Calculated properties

LAK on r²SCAN geometries gives an H atom (of a hydroxyl; nearest O at 1.019 and 1.60 Å; its O has Ga at 1.87 Å (which has 4 O), In at 2.24 Å (6 O)) at interstitial H (charge -1; as a hydroxyl; nearest metals Ga at 2.2 Å, Zn at 2.4 Å, In at 2.7 Å, Ga at 2.8 Å and Zn at 2.9 Å) in reduced-density amorphous InGaZnO4 (ρ = 5.53 g cm⁻³) (remark: such values missed their lab check, which had only other elements; a learned potential made the glass; metals trap two of the electrons, and in HSE06 such forms are almost never as stable as charge +1; includes a lasting rearrangement of the glass) a quadrupolar coupling C_Q(²H) of 0.153 MHz and a quadrupolar asymmetry parameter η_Q of 0.17.
r2SCAN meta-GGA gives an H atom (of a hydroxyl; nearest O at 0.967 and 2.22 Å; its O has In at 2.15 Å (which has 5 O), In at 2.22 Å (5 O), In at 2.44 Å (6 O)) at interstitial H (charge -1; as a hydroxyl; nearest metals In at 2.5 Å, In at 2.5 Å, In at 2.6 Å, In at 2.8 Å and In at 2.8 Å) in non-crystalline In2O3 (remark: such values missed their lab check, which had only other elements; a learned potential made the glass; it may ionize in a larger cell; metals trap two of the electrons, and in HSE06 such forms are almost never as stable as charge +1; includes a lasting rearrangement of the glass) a quadrupolar coupling C_Q(²H) of 0.291 MHz and a quadrupolar asymmetry parameter η_Q of 0.02.